First-principles data

crystal; symmetry; case; functional; electronic density of states near the Fermi level (within about 0.2 eV) [states/eV per atom]; E(ε) − E(0) [meV/atom]; shearing stress (τ) [GPa]
Y4Ag2ZnGa; R-3m; +3.38% shear strain between [1-100] and [11-20]; HSE06; 0.512; 2.819; 1.161